Calculated properties

We ran DFT (r2SCAN) on InGa3Sb4 in Amm2 (at 4 GPa) and found that its maximum distance from In to its first-shell neighbors is 2.731 Å and its change in cell volume is -6.648 %.